First-principles data

4H-SiC [P63mc], La on Si's site, 4H polytype, quasi-cubic (k) Si site, neutral, 1 unpaired electron, 1e20 defects/cm³ by HSE06 (partly with r2SCAN force constants) + T-matrix and Boltzmann transport (remark: the same calculation in r2SCAN missed its lab check; leaves out scattering by the defect's spin or reorientation; from a small supercell, whose images affect the defect strongly; the force constants are rough) → lattice thermal conductivity perpendicular to the c axis at room temperature 123 W/(m K), lattice thermal conductivity along the c axis at room temperature 115 W/(m K)